DFT results

At the hybrid DFT (HSE06) level, In₄OSTe₄ in Imm2 (remark: doubtful: the cell and its end members may not have kept one structure) shows an energy of mixing from In2STe2 and In2OTe2 in the I41md structure of 0.728 meV/atom.